DFT results

compound	functional	remark	barrier height for holes going from the bottom layer to the top layer [eV]
PtSeTe/tungsten diselenide heterobilayer	r²SCAN+rVV10 with HSE06 band edges	this method failed a lab check: barrier for holes	-0.392